formula & case & functional & remark & mean magnitude of the ¹⁷O quadrupolar coupling constant C_Q over the 8 sites coordinated by 2 In and 1 Ga [MHz] & size of the quadrupole coupling C_Q of ¹⁷O (mean over the 5 sites where it's bonded to 2 In, 1 Ga and 1 Zn) [MHz] & size of the quadrupole coupling C_Q of ¹⁷O (mean over the 3 sites where it's bonded to 3 In) [MHz] & mean magnitude of the ¹⁷O quadrupolar coupling constant C_Q over the 3 sites coordinated by 1 In and 2 Ga [MHz] & size of the quadrupole coupling C_Q of ¹⁷O (mean over the 4 sites where it's bonded to 1 In, 1 Ga and 1 Zn) [MHz] & size of the quadrupole coupling C_Q of ¹⁷O (mean over the 16 sites where it's bonded to 1 In, 1 Ga and 2 Zn) [MHz] \\
\hline
amorphous form of InGaZnO4 & O atom (of those within 4 Å) whose 1s level changes most at interstitial H (charge -1) & HSE06 on r2SCAN geometries & such values missed their lab check; a learned potential made the glass; some sites aren't minima in HSE06; some sites include a lasting rearrangement of the glass; most sites probably have a lower form & 4.81 & 3.48 & 5.45 & 5.16 & 4.29 & 2.60 \\